DFT results

Task: estimate the r2SCAN+rVV10 with HSE06 band edges result for tetragonal SnO2 (101) covered by rhombohedral Al4C3 (0001).
Answer: barrier height for holes going from Al4C3 to SnO2 2.88 eV and barrier height for electrons going from SnO2 to Al4C3 2.17 eV

Q: What does r2SCAN+rVV10 with HSE06 band edges give for monoclinic Cu2SnS3 (010) covered by tetragonal AlGaAs2 (100) [zincblende (110)]?
A: The barrier height for holes going from AlGaAs2 to Cu2SnS3 is -0.0724 eV and the barrier height for electrons going from Cu2SnS3 to AlGaAs2 is 1.08 eV.

Q: What does r2SCAN+rVV10 with HSE06 band edges give for orthorhombic antiperovskite Ca3AsN (100) covered by orthorhombic Sc2Se3 (001)?
A: The barrier height for holes going from Sc2Se3 to Ca3AsN is -0.934 eV and the barrier height for electrons going from Ca3AsN to Sc2Se3 is -1.32 eV.

Q: What does r2SCAN+rVV10 with HSE06 band edges give for cubic Si (111) covered by cubic Rb2Te (111)?
A: The barrier height for holes going from Rb2Te to Si is -0.478 eV and the barrier height for electrons going from Si to Rb2Te is 0.927 eV.

Q: What does r2SCAN+rVV10 with HSE06 band edges give for P-1 Te3SeO8(001) on I41/amd CaCrO4(100)?
A: The barrier height for holes going from Te3SeO8 to CaCrO4 is 0.728 eV and the barrier height for electrons going from CaCrO4 to Te3SeO8 is 1.08 eV.

Q: What does r2SCAN+rVV10 with HSE06 band edges give for Pnma Bi2S3(100) on F-43m ZnSe(110)?
A: The barrier height for holes going from Bi2S3 to ZnSe is -0.664 eV and the barrier height for electrons going from ZnSe to Bi2S3 is -1.38 eV.

Task: estimate the r2SCAN+rVV10 with HSE06 band edges result for orthorhombic KCuO2 (010) covered by grossite CaAl4O7 (100).
Answer: barrier height for holes going from CaAl4O7 to KCuO2 -0.564 eV and barrier height for electrons going from KCuO2 to CaAl4O7 2.37 eV

Q: What does r2SCAN+rVV10 with HSE06 band edges give for tetragonal CuGaS2 (101) covered by rhombohedral KErTe2 (10-14) (remark: 4f levels left out)?
A: The barrier height for holes going from KErTe2 to CuGaS2 is 0.469 eV and the barrier height for electrons going from CuGaS2 to KErTe2 is -0.0679 eV.

Q: What does r2SCAN+rVV10 with HSE06 band edges give for SiC (100) (F-43m) covered by tetragonal BaSe3 (100), coincidence cell 2?
A: The barrier height for holes going from BaSe3 to SiC is 0.848 eV and the barrier height for electrons going from SiC to BaSe3 is 0.482 eV.

Q: What does r2SCAN+rVV10 with HSE06 band edges give for tetragonal BaTiO3 (100) covered by cubic ZnTe (100)?
A: The barrier height for holes going from ZnTe to BaTiO3 is 3.13 eV and the barrier height for electrons going from BaTiO3 to ZnTe is 1.88 eV.

Q: What does r2SCAN+rVV10 with HSE06 band edges give for β-Mg2Si (111) covered by tetragonal LaOF (100)?
A: The barrier height for holes going from LaOF to Mg2Si is -4.11 eV and the barrier height for electrons going from Mg2Si to LaOF is 1.74 eV.

Task: estimate the r2SCAN+rVV10 with HSE06 band edges result for rhombohedral Al2O3 (11-23) covered by cubic MnS (100).
Answer: barrier height for holes going from MnS to Al2O3 3.18 eV and barrier height for electrons going from Al2O3 to MnS -2.19 eV